Relaxed structures from a DFT study of Sc on Y's site in Y2O3 (Ia-3)

They can include metastable forms and reference structures, such as a clean host or a free molecule. Learned potentials proposed many of the starting structures, and made any amorphous part.

A periodic cell (O96ScY63), relaxed in DD-r2SCAN (26.7% exact exchange):
160
Lattice="0 -10.5661 -10.5661 10.5661 0 10.5661 -10.5661 -10.5661 0" pbc="T T T"
O -1.577 -11.836 -9.409
O -4.119 -14.247 -9.301
O -6.549 -17.013 -8.964
Y -7.925 -18.493 -7.923
Y -4.937 -15.851 -7.927
Y -2.64 -13.206 -7.925
Y -0.331 -10.58 -7.912
O -6.55 -14.694 -6.887
O -4.018 -11.724 -6.887
O 1.263 -9.399 -6.885
O -6.441 -19.556 -6.553
O -4.129 -17.452 -6.552
O -1.167 -12.169 -6.546
O -8.963 -17.115 -6.441
O -3.681 -14.582 -6.443
O -1.602 -9.301 -6.438
Y -5.284 -13.208 -5.629
Y -0.003 -7.922 -5.626
Y -2.641 -16.192 -5.285
Y -7.926 -15.503 -5.283
Y -2.645 -10.91 -5.28
Y 2.629 -10.236 -5.297
Y 0.014 -13.195 -4.953
Y -5.286 -18.499 -4.943
O -3.684 -19.866 -4.126
O -6.886 -17.119 -4.13
O -1.596 -14.577 -4.135
O 1.602 -11.83 -4.116
O -3.685 -9.3 -4.123
O -1.158 -17.449 -4.017
O -6.442 -14.245 -4.017
O -4.131 -12.168 -4.012
O 1.154 -8.965 -4.018
O -1.161 -6.881 -4.016
O -4.017 -17.009 -3.684
O -9.299 -14.689 -3.68
O 1.27 -14.692 -3.706
O -1.265 -11.721 -3.682
O 4.011 -9.419 -3.687
Y -2.642 -18.491 -2.641
Y -5.628 -15.852 -2.644
Y -0.34 -15.847 -2.649
Y -7.924 -13.207 -2.639
Y -2.642 -13.208 -2.641
Y 2.64 -13.208 -2.643
Y -4.944 -10.569 -2.633
Y 0.343 -10.563 -2.638
Y 5.626 -10.569 -2.642
Y -2.643 -7.924 -2.641
Y 2.641 -7.925 -2.641
Y -0.344 -5.28 -2.64
O -1.266 -19.975 -1.6
O 1.269 -17.004 -1.603
O -4.019 -14.694 -1.6
O -6.554 -11.723 -1.576
O 4.015 -11.727 -1.602
O -1.267 -9.406 -1.598
O 1.271 -6.43 -1.595
O -1.154 -14.247 -1.27
O 1.157 -12.17 -1.265
O -4.127 -8.966 -1.265
O 6.442 -8.968 -1.266
O 4.128 -6.884 -1.264
O -1.146 -3.679 -1.257
O -1.599 -17.116 -1.16
O -6.886 -14.585 -1.166
O 3.681 -14.584 -1.164
O -9.411 -12.173 -1.245
O 6.886 -11.836 -1.154
O 1.602 -9.296 -1.153
O -1.601 -6.549 -1.156
O -3.688 -11.838 -1.147
Y 0.002 -18.492 -0.343
Y -5.298 -13.22 -0.33
Y 5.284 -13.211 -0.346
Y 0.002 -7.916 -0.339
Y 2.644 -16.196 -0.001
Y -2.639 -15.505 -0.002
Y -7.938 -10.946 0.033
Y 2.641 -10.912 0
Y -2.644 -10.223 0.003
Y 7.932 -10.226 0.003
Y 2.653 -5.613 0.015
Y -2.633 -4.936 0.001
Y -0.001 -13.207 0.347
Y -5.284 -7.934 0.347
Y 5.285 -7.927 0.344
Y 0.032 -2.655 0.381
O 1.604 -14.582 1.156
O -1.603 -11.833 1.161
O -6.891 -9.32 1.157
O 3.678 -9.3 1.159
O -3.68 -6.553 1.154
O 6.883 -6.548 1.155
O 1.687 -3.975 1.225
O 1.16 -17.451 1.268
O -4.117 -14.246 1.264
O -6.508 -12.254 1.308
O 4.127 -12.171 1.267
O -1.155 -8.963 1.27
O 9.418 -8.971 1.272
O 1.156 -6.859 1.271
O -1.266 -14.691 1.605
O 1.266 -11.721 1.605
O -4.026 -9.421 1.605
O 6.553 -9.413 1.603
O 4.019 -6.45 1.603
O -1.247 -4.127 1.608
O 1.307 -1.224 1.688
Y 0.345 -15.849 2.642
Y -2.644 -13.209 2.643
Y 2.641 -13.208 2.642
Y -5.664 -10.599 2.629
Y -0.347 -10.565 2.645
Y 4.936 -10.566 2.642
Y -2.642 -7.925 2.642
Y 2.64 -7.922 2.641
Y 7.924 -7.925 2.642
Y 5.613 -5.269 2.63
Sc 2.641 -2.641 2.642
Y 0.38 -5.25 2.655
O 3.975 -4.059 3.596
O -4.038 -11.722 3.676
O 1.264 -9.402 3.682
O -1.258 -6.428 3.679
O 9.295 -6.436 3.681
O 1.155 -14.245 4.017
O -1.165 -12.168 4.018
O 4.122 -8.964 4.016
O 6.43 -6.878 4.012
O 1.224 -3.595 3.976
O 3.678 -11.833 4.128
O -1.604 -9.296 4.13
O 1.606 -6.529 4.127
O 6.859 -4.013 4.127
O 3.595 -1.308 4.059
Y 0 -7.915 4.937
Y 5.25 -2.628 4.903
Y -2.652 -10.913 5.283
Y 2.638 -10.219 5.285
Y 7.916 -5.623 5.281
Y 2.654 -4.903 5.251
Y -0.002 -13.205 5.63
Y 5.28 -7.923 5.627
O 1.601 -11.831 6.448
O 3.678 -6.541 6.428
O 8.962 -4.013 6.438
O 4.126 -3.676 6.529
O 6.427 -1.604 6.541
O 1.153 -8.963 6.554
O -1.271 -11.72 6.887
O 4.013 -9.411 6.887
O 6.548 -6.44 6.884
Y 0.346 -10.567 7.934
Y 2.641 -7.925 7.925
Y 4.936 -5.282 7.916
Y 7.924 -2.641 7.925
O 6.552 -4.129 8.963
O 4.129 -6.886 9.297
O 1.604 -9.308 9.422

A periodic cell (O96ScY63, charge -1, net moment 1 μB), relaxed in DD-r2SCAN (26.7% exact exchange):
160
Lattice="0 -10.5661 -10.5661 10.5661 0 10.5661 -10.5661 -10.5661 0" pbc="T T T"
O -1.59 -11.838 -9.411
O -4.124 -14.237 -9.3
O -6.553 -17.011 -8.959
Y -7.911 -18.511 -7.919
Y -4.937 -15.846 -7.924
Y -2.642 -13.207 -7.925
Y -0.337 -10.581 -7.914
O -6.554 -14.695 -6.886
O -4.019 -11.723 -6.898
O 1.261 -9.403 -6.888
O -6.434 -19.557 -6.56
O -1.168 -12.171 -6.552
O -4.128 -17.431 -6.542
O -8.965 -17.116 -6.442
O -3.682 -14.577 -6.442
O -1.601 -9.301 -6.437
Y -5.287 -13.208 -5.634
Y -0.001 -7.922 -5.625
Y -2.642 -16.191 -5.279
Y -7.928 -15.505 -5.279
Y -2.644 -10.912 -5.286
Y 2.648 -10.242 -5.318
Y -5.29 -18.501 -4.952
Y 0.021 -13.196 -4.958
O -1.575 -14.588 -4.154
O -3.686 -19.863 -4.118
O -6.886 -17.117 -4.126
O 1.612 -11.831 -4.12
O -3.682 -9.299 -4.126
O -1.158 -17.456 -4.012
O -6.441 -14.243 -4.017
O -4.128 -12.172 -4.047
O 1.156 -8.967 -4.021
O -1.164 -6.883 -4.015
O -4.017 -17.005 -3.674
O -9.301 -14.688 -3.68
O 1.275 -14.693 -3.7
O -1.255 -11.723 -3.705
O 4.012 -9.42 -3.688
Y -0.335 -15.851 -2.651
Y -2.636 -13.218 -2.666
Y -2.646 -18.49 -2.641
Y -5.624 -15.833 -2.624
Y -7.909 -13.212 -2.623
Y 2.639 -13.206 -2.645
Y -4.932 -10.574 -2.643
Y 0.332 -10.562 -2.637
Y 5.625 -10.568 -2.642
Y -2.642 -7.941 -2.623
Y 2.639 -7.925 -2.642
Y -0.344 -5.285 -2.64
O -1.269 -19.982 -1.601
O 1.271 -17.009 -1.603
O -4.006 -14.684 -1.601
O -6.544 -11.71 -1.573
O 4.017 -11.726 -1.6
O -1.278 -9.417 -1.593
O 1.267 -6.435 -1.594
O -1.143 -14.257 -1.281
O 1.163 -12.17 -1.27
O -3.629 -11.829 -1.271
O -4.144 -8.969 -1.253
O 6.441 -8.97 -1.263
O 4.128 -6.885 -1.263
O -1.147 -3.681 -1.259
O -1.594 -17.125 -1.161
O -6.883 -14.577 -1.156
O 3.677 -14.583 -1.159
O -9.415 -12.178 -1.247
O 1.6 -9.299 -1.152
O -1.605 -6.549 -1.154
O 6.886 -11.836 -1.149
Y 0.003 -18.496 -0.343
Y 5.282 -13.21 -0.347
Y -5.227 -13.135 -0.274
Y -0.019 -7.938 -0.335
Y 2.64 -16.199 0.003
Y -2.64 -15.516 -0.003
Y -7.948 -10.959 0.036
Y 2.639 -10.914 -0.001
Y 7.929 -10.226 0.003
Y 2.653 -5.604 0.012
Y -2.636 -4.931 0
Y -2.735 -10.279 0.073
Y 0.002 -13.212 0.342
Y 5.282 -7.929 0.345
Y -5.283 -7.924 0.361
Y 0.025 -2.658 0.382
O -1.53 -11.824 1.145
O -6.891 -9.334 1.144
O 1.607 -14.587 1.16
O 3.678 -9.305 1.157
O 6.889 -6.575 1.152
O -3.68 -6.519 1.157
O 1.659 -3.988 1.223
O 1.156 -17.453 1.268
O -4.132 -14.332 1.253
O -6.623 -12.322 1.303
O 4.129 -12.173 1.266
O -1.169 -8.965 1.282
O 9.415 -8.972 1.27
O 1.15 -6.871 1.272
O -1.277 -14.679 1.593
O 1.286 -11.72 1.61
O 6.55 -9.42 1.604
O 4.013 -6.458 1.602
O -1.254 -4.129 1.609
O -4.035 -9.299 1.665
O 1.271 -1.226 1.689
Y -5.605 -10.669 2.543
Y 0.332 -15.843 2.639
Y 2.64 -13.209 2.641
Y -2.724 -13.133 2.567
Y -0.342 -10.565 2.644
Y 4.934 -10.567 2.64
Y -2.633 -7.901 2.647
Y 2.637 -7.924 2.637
Y 7.922 -7.927 2.643
Y 5.607 -5.278 2.635
Sc 2.628 -2.644 2.641
Y 0.377 -5.255 2.655
O 3.967 -4.073 3.607
O 1.27 -9.402 3.687
O -1.249 -6.412 3.7
O 9.293 -6.438 3.681
O -4.05 -11.704 3.759
O 1.154 -14.245 4.016
O -1.18 -12.158 4.009
O 4.125 -8.963 4.014
O 6.434 -6.886 4.016
O 1.209 -3.615 3.983
O 3.595 -1.321 4.046
O 3.677 -11.832 4.126
O -1.597 -9.286 4.141
O 1.612 -6.535 4.128
O 6.846 -4.004 4.116
Y 0.002 -7.915 4.942
Y 5.248 -2.629 4.914
Y -2.649 -10.908 5.29
Y 2.639 -10.22 5.286
Y 7.912 -5.613 5.275
Y 2.653 -4.908 5.252
Y -0.011 -13.203 5.619
Y 5.283 -7.923 5.63
O 1.601 -11.833 6.445
O 3.677 -6.544 6.432
O 8.961 -4.014 6.44
O 4.125 -3.681 6.538
O 1.155 -8.964 6.556
O 6.425 -1.61 6.567
O -1.267 -11.726 6.892
O 4.013 -9.409 6.879
O 6.547 -6.438 6.885
Y 0.348 -10.572 7.933
Y 2.647 -7.932 7.931
Y 4.934 -5.285 7.919
Y 7.924 -2.641 7.927
O 6.549 -4.128 8.964
O 4.124 -6.88 9.298
O 1.597 -9.312 9.419

A periodic cell (O96ScY63), relaxed in r2SCAN:
160
Lattice="0 -10.6089 -10.6089 10.6089 0 10.6089 -10.6089 -10.6089 0" pbc="T T T"
O -1.584 -11.886 -9.449
O -4.138 -14.305 -9.336
O -6.577 -17.08 -9
Y -7.957 -18.568 -7.955
Y -4.958 -15.915 -7.959
Y -2.651 -13.26 -7.957
Y -0.332 -10.623 -7.944
O -6.579 -14.756 -6.915
O -4.032 -11.77 -6.915
O 1.27 -9.44 -6.913
O -6.465 -19.635 -6.581
O -4.148 -17.523 -6.581
O -1.17 -12.218 -6.575
O -8.999 -17.186 -6.465
O -3.696 -14.639 -6.467
O -1.608 -9.337 -6.462
Y -5.305 -13.261 -5.651
Y -0.003 -7.954 -5.648
Y -2.651 -16.257 -5.307
Y -7.958 -15.567 -5.304
Y -2.656 -10.953 -5.301
Y 2.64 -10.278 -5.318
Y -5.307 -18.574 -4.964
Y 0.013 -13.249 -4.973
O -1.602 -14.634 -4.154
O -3.699 -19.945 -4.145
O -6.914 -17.191 -4.148
O 1.609 -11.88 -4.135
O -3.7 -9.335 -4.141
O -1.16 -17.52 -4.031
O -6.466 -14.302 -4.031
O -4.149 -12.218 -4.027
O 1.157 -9.001 -4.032
O -1.163 -6.909 -4.031
O -4.032 -17.076 -3.699
O -9.335 -14.75 -3.695
O 1.277 -14.754 -3.721
O -1.272 -11.766 -3.697
O 4.025 -9.459 -3.702
Y -2.653 -18.566 -2.652
Y -5.65 -15.916 -2.655
Y -0.341 -15.911 -2.66
Y -2.653 -13.261 -2.652
Y 2.65 -13.262 -2.654
Y 5.648 -10.612 -2.653
Y -2.653 -7.956 -2.651
Y 2.652 -7.957 -2.652
Y -0.344 -5.302 -2.65
Y -7.956 -13.26 -2.65
Y -4.965 -10.611 -2.644
Y 0.344 -10.606 -2.649
O -1.273 -20.058 -1.606
O 1.276 -17.071 -1.609
O -4.033 -14.756 -1.607
O -6.582 -11.768 -1.582
O 4.029 -11.772 -1.609
O -1.274 -9.446 -1.604
O 1.278 -6.454 -1.601
O -1.156 -14.304 -1.277
O -9.451 -12.223 -1.252
O 1.16 -12.22 -1.272
O -4.146 -9.002 -1.272
O 6.467 -9.004 -1.273
O 4.146 -6.912 -1.271
O -1.148 -3.694 -1.264
O -1.605 -17.187 -1.162
O -6.914 -14.642 -1.169
O 3.695 -14.641 -1.167
O 6.914 -11.886 -1.157
O 1.608 -9.332 -1.155
O -1.607 -6.577 -1.159
O -3.703 -11.888 -1.15
Y 0.002 -18.567 -0.343
Y -5.319 -13.273 -0.33
Y 5.305 -13.264 -0.347
Y 0.002 -7.949 -0.34
Y 2.654 -16.261 -0.001
Y -2.65 -15.569 -0.002
Y -7.971 -10.99 0.034
Y 2.652 -10.956 0
Y -2.655 -10.265 0.003
Y 7.964 -10.269 0.003
Y 2.663 -5.635 0.015
Y -2.643 -4.957 0.001
Y -0.001 -13.261 0.347
Y -5.306 -7.966 0.348
Y 5.306 -7.96 0.345
Y 0.033 -2.665 0.382
O 1.611 -14.64 1.158
O -1.61 -11.883 1.164
O -6.919 -9.356 1.159
O 3.693 -9.336 1.161
O -3.695 -6.581 1.157
O 6.911 -6.576 1.158
O 1.694 -3.99 1.228
O 1.163 -17.522 1.275
O -4.136 -14.304 1.271
O -6.532 -12.303 1.315
O 4.146 -12.22 1.274
O -1.158 -8.999 1.277
O 9.458 -9.007 1.279
O 1.159 -6.887 1.278
O -1.273 -14.753 1.611
O 1.273 -11.767 1.612
O -4.04 -9.461 1.611
O 6.581 -9.453 1.609
O 4.033 -6.474 1.61
O -1.253 -4.145 1.614
O 1.314 -1.227 1.695
Y -5.686 -10.642 2.639
Y 5.635 -5.29 2.641
Y 0.346 -15.913 2.653
Y -2.655 -13.262 2.653
Y 2.652 -13.261 2.653
Y -0.348 -10.607 2.656
Y 4.957 -10.609 2.653
Y -2.653 -7.957 2.653
Y 2.651 -7.954 2.652
Y 7.956 -7.957 2.653
Y 0.381 -5.271 2.666
Sc 2.652 -2.652 2.653
O 3.989 -4.077 3.61
O -4.052 -11.768 3.691
O 1.271 -9.442 3.696
O -1.265 -6.452 3.694
O 9.331 -6.46 3.696
O 1.157 -14.302 4.031
O -1.168 -12.217 4.033
O 4.14 -9 4.031
O 6.454 -6.906 4.026
O 1.227 -3.61 3.99
O 3.693 -11.883 4.147
O -1.611 -9.332 4.149
O 1.613 -6.557 4.146
O 6.887 -4.027 4.145
O 3.609 -1.315 4.078
Y 5.271 -2.639 4.924
Y 0 -7.947 4.957
Y -2.662 -10.956 5.305
Y 2.649 -10.261 5.306
Y 7.948 -5.645 5.303
Y 2.665 -4.923 5.272
Y 5.301 -7.955 5.649
Y -0.002 -13.258 5.652
O 1.608 -11.881 6.472
O 3.693 -6.569 6.452
O 8.999 -4.028 6.462
O 1.155 -8.999 6.582
O 4.145 -3.69 6.558
O 6.452 -1.611 6.569
O -1.278 -11.765 6.915
O 4.027 -9.451 6.915
O 6.577 -6.464 6.912
Y 4.956 -5.304 7.948
Y 0.347 -10.609 7.967
Y 2.652 -7.957 7.957
Y 7.956 -2.652 7.957
O 6.581 -4.148 8.999
O 4.148 -6.914 9.332
O 1.61 -9.344 9.462

A periodic cell (O96ScY63, charge -1, net moment 1 μB), relaxed in r2SCAN:
160
Lattice="0 -10.6089 -10.6089 10.6089 0 10.6089 -10.6089 -10.6089 0" pbc="T T T"
O -1.596 -11.888 -9.451
O -4.143 -14.295 -9.335
O -6.581 -17.078 -8.996
Y -7.943 -18.585 -7.95
Y -4.958 -15.911 -7.957
Y -2.653 -13.26 -7.958
Y -0.338 -10.623 -7.946
O -6.582 -14.757 -6.914
O -4.034 -11.768 -6.925
O 1.268 -9.443 -6.915
O -6.458 -19.636 -6.589
O -4.147 -17.503 -6.571
O -1.171 -12.22 -6.581
O -9.001 -17.187 -6.466
O -3.696 -14.635 -6.466
O -1.608 -9.337 -6.461
Y -5.308 -13.261 -5.656
Y -0.002 -7.954 -5.647
Y -2.652 -16.255 -5.301
Y -7.96 -15.569 -5.301
Y -2.655 -10.956 -5.307
Y 2.659 -10.284 -5.339
Y -5.312 -18.576 -4.973
Y 0.021 -13.25 -4.979
O -1.582 -14.644 -4.172
O -3.701 -19.941 -4.137
O -6.915 -17.188 -4.145
O -4.147 -12.221 -4.06
O 1.618 -11.881 -4.139
O -3.697 -9.335 -4.144
O -1.161 -17.527 -4.026
O -6.465 -14.301 -4.032
O 1.159 -9.003 -4.035
O -1.167 -6.91 -4.03
O -4.031 -17.072 -3.689
O 1.282 -14.755 -3.715
O -9.336 -14.75 -3.695
O -1.263 -11.769 -3.719
O 4.026 -9.461 -3.703
Y -2.657 -18.565 -2.652
Y -0.336 -15.915 -2.662
Y -2.647 -13.271 -2.676
Y 2.649 -13.259 -2.655
Y -4.953 -10.616 -2.653
Y 5.647 -10.611 -2.653
Y 2.649 -7.957 -2.653
Y -0.345 -5.306 -2.65
Y -5.646 -15.898 -2.635
Y -7.941 -13.266 -2.633
Y 0.333 -10.604 -2.648
Y -2.651 -7.973 -2.634
O -1.276 -20.065 -1.608
O 1.278 -17.076 -1.609
O -4.021 -14.745 -1.608
O -6.572 -11.757 -1.58
O 4.031 -11.772 -1.607
O -1.285 -9.457 -1.6
O 1.274 -6.459 -1.601
O -1.147 -14.314 -1.289
O -9.454 -12.228 -1.254
O 1.165 -12.219 -1.277
O -3.645 -11.879 -1.269
O -4.161 -9.005 -1.26
O 6.465 -9.006 -1.27
O 4.146 -6.913 -1.27
O -1.149 -3.696 -1.265
O -1.6 -17.196 -1.163
O -6.911 -14.634 -1.159
O 3.692 -14.641 -1.161
O 6.914 -11.886 -1.151
O 1.606 -9.334 -1.155
O -1.611 -6.578 -1.156
Y 0.003 -18.571 -0.343
Y 5.304 -13.263 -0.348
Y -5.249 -13.191 -0.278
Y -0.018 -7.969 -0.336
Y 2.651 -16.264 0.003
Y -2.65 -15.58 -0.003
Y -7.98 -11.002 0.036
Y 2.65 -10.957 -0.001
Y 7.961 -10.269 0.003
Y 2.663 -5.627 0.012
Y -2.646 -4.952 0
Y -2.743 -10.319 0.072
Y 0.003 -13.266 0.342
Y 5.304 -7.961 0.345
Y -5.305 -7.958 0.362
Y 0.026 -2.669 0.383
O -1.538 -11.874 1.148
O -6.919 -9.37 1.149
O 1.614 -14.644 1.163
O 3.692 -9.34 1.16
O 6.917 -6.603 1.154
O -3.695 -6.549 1.16
O 1.667 -4.002 1.225
O 1.159 -17.524 1.275
O -4.151 -14.387 1.26
O -6.644 -12.372 1.31
O 4.148 -12.223 1.273
O -1.171 -9.001 1.288
O 9.455 -9.009 1.278
O 1.153 -6.899 1.279
O -1.284 -14.742 1.597
O 1.293 -11.765 1.617
O 6.579 -9.46 1.611
O 4.027 -6.482 1.608
O -1.261 -4.148 1.616
O -4.05 -9.344 1.671
O 1.279 -1.228 1.695
Y 0.332 -15.907 2.649
Y -2.734 -13.188 2.579
Y -5.63 -10.712 2.556
Y 2.647 -7.956 2.648
Y 5.629 -5.299 2.646
Y 2.65 -13.263 2.652
Y -0.342 -10.608 2.655
Y 4.954 -10.61 2.651
Y 7.954 -7.959 2.654
Y -2.644 -7.934 2.657
Y 0.378 -5.276 2.666
Sc 2.641 -2.654 2.651
O 3.981 -4.091 3.621
O 1.277 -9.443 3.701
O 9.328 -6.462 3.696
O -1.256 -6.436 3.714
O -4.065 -11.75 3.772
O 1.156 -14.303 4.03
O -1.182 -12.206 4.024
O 4.144 -8.999 4.029
O 6.458 -6.914 4.03
O 1.211 -3.63 3.998
O 3.691 -11.882 4.145
O 1.619 -6.564 4.146
O 6.872 -4.019 4.135
O 3.609 -1.327 4.064
O -1.604 -9.321 4.159
Y 5.269 -2.641 4.935
Y 0.002 -7.947 4.962
Y -2.659 -10.951 5.311
Y 2.65 -10.263 5.308
Y 7.944 -5.634 5.296
Y 2.663 -4.928 5.273
Y -0.011 -13.256 5.641
Y 5.304 -7.955 5.652
O 1.608 -11.883 6.47
O 3.692 -6.573 6.456
O 8.997 -4.027 6.464
O 1.158 -9 6.585
O 4.143 -3.696 6.566
O 6.449 -1.617 6.595
O -1.275 -11.771 6.921
O 4.027 -9.45 6.908
O 6.576 -6.462 6.913
Y 0.349 -10.615 7.965
Y 2.657 -7.964 7.963
Y 4.955 -5.307 7.951
Y 7.956 -2.652 7.959
O 6.578 -4.147 9
O 4.143 -6.909 9.334
O 1.605 -9.348 9.459

A periodic cell (O96ScY63), relaxed in HSEsol:
160
Lattice="0 -10.511 -10.511 10.511 0 10.511 -10.511 -10.511 0" pbc="T T T"
O -1.567 -11.776 -9.359
O -4.097 -14.174 -9.251
O -6.516 -16.925 -8.919
Y -7.883 -18.396 -7.881
Y -4.91 -15.768 -7.886
Y -2.626 -13.137 -7.884
Y -0.331 -10.525 -7.871
O -6.517 -14.617 -6.85
O -3.996 -11.663 -6.849
O 1.258 -9.35 -6.847
O -6.408 -19.455 -6.52
O -4.107 -17.359 -6.519
O -1.162 -12.103 -6.513
O -8.918 -17.027 -6.408
O -3.664 -14.505 -6.41
O -1.591 -9.252 -6.405
Y -5.256 -13.139 -5.601
Y -0.003 -7.88 -5.598
Y -2.627 -16.109 -5.258
Y -7.884 -15.421 -5.255
Y -2.632 -10.854 -5.252
Y 2.616 -10.181 -5.269
Y -5.258 -18.402 -4.916
Y 0.013 -13.127 -4.925
O -3.666 -19.762 -4.104
O -6.849 -17.031 -4.107
O -1.586 -14.5 -4.113
O 1.592 -11.769 -4.094
O -3.668 -9.25 -4.1
O -1.152 -17.356 -3.995
O -6.409 -14.172 -3.995
O -4.108 -12.103 -3.991
O 1.149 -8.92 -3.996
O -1.155 -6.843 -3.994
O -3.995 -16.921 -3.667
O -9.25 -14.611 -3.663
O 1.264 -14.615 -3.688
O -1.26 -11.66 -3.664
O 3.989 -9.369 -3.67
Y -2.628 -18.395 -2.628
Y -5.6 -15.769 -2.63
Y -0.34 -15.764 -2.635
Y -7.883 -13.138 -2.625
Y -2.628 -13.139 -2.627
Y 2.626 -13.139 -2.629
Y -4.917 -10.513 -2.619
Y 0.343 -10.508 -2.624
Y 5.598 -10.514 -2.629
Y -2.629 -7.883 -2.627
Y 2.627 -7.883 -2.627
Y -0.344 -5.253 -2.626
O -1.261 -19.87 -1.59
O 1.263 -16.916 -1.592
O -3.997 -14.617 -1.59
O -6.521 -11.662 -1.566
O 3.993 -11.666 -1.592
O -1.261 -9.356 -1.588
O 1.266 -6.398 -1.585
O -1.148 -14.174 -1.264
O 1.152 -12.105 -1.26
O -4.105 -8.921 -1.26
O 6.41 -8.923 -1.26
O 4.105 -6.846 -1.259
O -1.14 -3.661 -1.252
O -1.589 -17.027 -1.154
O -6.849 -14.508 -1.161
O 3.663 -14.507 -1.158
O -9.361 -12.108 -1.24
O -1.59 -6.516 -1.151
O -3.671 -11.777 -1.142
O 6.848 -11.775 -1.149
O 1.592 -9.246 -1.147
Y 0.002 -18.396 -0.342
Y -5.27 -13.15 -0.33
Y 5.256 -13.142 -0.346
Y 0.002 -7.875 -0.339
Y 2.63 -16.113 -0.001
Y -2.625 -15.423 -0.002
Y -7.897 -10.89 0.033
Y 2.627 -10.857 0
Y -2.63 -10.168 0.003
Y 7.89 -10.172 0.003
Y 2.639 -5.585 0.014
Y -2.619 -4.909 0.001
Y -0.001 -13.138 0.346
Y -5.257 -7.892 0.347
Y 5.257 -7.886 0.344
Y 0.032 -2.641 0.38
O -3.663 -6.52 1.149
O 1.594 -14.505 1.15
O -1.593 -11.773 1.156
O -6.853 -9.27 1.151
O 3.661 -9.251 1.153
O 6.846 -6.515 1.15
O 1.676 -3.954 1.218
O 1.155 -17.359 1.262
O -4.095 -14.174 1.259
O -6.474 -12.187 1.302
O 4.105 -12.105 1.261
O -1.15 -8.918 1.264
O 9.368 -8.925 1.267
O 1.151 -6.822 1.265
O -1.261 -14.614 1.595
O 1.26 -11.661 1.595
O -4.004 -9.371 1.595
O 6.519 -9.363 1.593
O 3.997 -6.417 1.593
O -1.241 -4.105 1.598
O 1.301 -1.217 1.677
Y 0.345 -15.766 2.628
Y -2.631 -13.14 2.629
Y 2.627 -13.139 2.628
Y -5.636 -10.543 2.615
Y -0.347 -10.509 2.631
Y 4.909 -10.511 2.628
Y -2.628 -7.883 2.628
Y 2.626 -7.881 2.627
Y 7.883 -7.883 2.628
Y 0.379 -5.223 2.641
Y 5.585 -5.242 2.617
Sc 2.627 -2.628 2.628
O 3.953 -4.038 3.579
O -4.015 -11.661 3.659
O 1.259 -9.352 3.664
O -1.253 -6.395 3.662
O 9.246 -6.403 3.664
O 1.149 -14.172 3.995
O -1.159 -12.103 3.996
O 4.1 -8.918 3.994
O 6.397 -6.841 3.99
O 1.217 -3.579 3.954
O 3.578 -1.302 4.038
O 3.66 -11.772 4.106
O -1.594 -9.247 4.108
O 1.597 -6.496 4.105
O 6.822 -3.991 4.105
Y 0 -7.874 4.91
Y 5.222 -2.615 4.876
Y 2.64 -4.876 5.223
Y -2.638 -10.857 5.255
Y 2.624 -10.164 5.257
Y 7.875 -5.595 5.254
Y -0.002 -13.136 5.602
Y 5.252 -7.882 5.599
O 1.591 -11.77 6.415
O 3.66 -6.507 6.396
O 8.917 -3.991 6.405
O 1.147 -8.918 6.52
O 4.104 -3.658 6.497
O 6.395 -1.594 6.508
O -1.265 -11.659 6.849
O 3.991 -9.361 6.849
O 6.515 -6.407 6.846
Y 0.346 -10.511 7.893
Y 2.627 -7.883 7.884
Y 4.908 -5.255 7.875
Y 7.883 -2.628 7.884
O 6.519 -4.107 8.918
O 4.107 -6.849 9.247
O 1.594 -9.259 9.372
